Computed values

ωB97X-D3(BJ) run on gas-phase adduct of IrCl3 with HCOOH preceding protonolysis to Ir(HCOO)Cl2 and HCl, S = 1 finished: Ir–Cl distance (bond broken in the reaction) = 2.30 angstrom, Mayer bond order of the Ir–Cl bond broken in the reaction = 0.79, H–O distance (bond broken in the reaction) = 1.01 angstrom, Mayer bond order of the H–O bond broken in the reaction = 0.82, r(Ir–O) for the bond made in the reaction = 2.10 angstrom, MBO of the Ir–O bond that forms in the reaction = 0.39